DFT results

Calculations on the Σ89 (13 3 0)[001] symmetric tilt grain boundary in bcc Mo with GGA-PBEsol (remark: the same calculation in r2SCAN missed its lab check) yield an EGB of 2.049 J m⁻². With GGA-PBEsol, we obtain for the Σ3 (112)[1-10] symmetric tilt grain boundary in fluorite CoSi2 (remark: not checked against measurements; may include another fault beside the boundary; a lower structure may exist) an EGB of 0.655 J m⁻². With RPBE, we obtain for the Σ7 (111) twist grain boundary in fcc Ir (remark: the same calculation in r2SCAN missed its lab check) an EGB of 0.813 J m⁻². With RPBE, we obtain for the asymmetric 48.2° grain boundary (5 -7 1)/(-1 -1 1) (Σ15) in fcc Al (remark: not checked against measurements; sensitive to the k-points) an EGB of 0.45 J m⁻². Calculations on the Σ3 (111)[1-10] symmetric tilt grain boundary in CsCl-type NiAl with RPBE (remark: not checked against measurements) yield an EGB of 0.688 J m⁻². With RPBE, we obtain for the (50-52) twin boundary in WC-type WC (remark: not checked against measurements) an EGB of 3.276 J m⁻². With GGA-PBEsol, we obtain for the Σ3 (55-1)/(117)[1-10] asymmetric tilt grain boundary in fluorite NiSi2 (remark: not checked against measurements) an EGB of 0.785 J m⁻². With r²SCAN, we obtain for the Σ55 (756)[11-2] symmetric tilt grain boundary in fcc Rh (remark: this method missed its lab check) an EGB of 1.23 J m⁻² and an excess volume divided by interface area, δV of 0.21 Å. Calculations on the Σ35 (513)[11-2] symmetric tilt grain boundary in fcc Cu with r²SCAN (remark: this method missed its lab check) yield an EGB of 0.798 J m⁻² and an excess volume divided by interface area, δV of 0.25 Å. Calculations on the twin boundary on (21-34) in hcp Ru with GGA-PBEsol (remark: the same calculation in r2SCAN missed its lab check) yield an EGB of 2.145 J m⁻². With RPBE, we obtain for the asymmetric 44.4° grain boundary (1 -11 5)/(-1 -1 1) (Σ21) in CsCl-type RuAl (remark: not checked against measurements) an EGB of 1.61 J m⁻².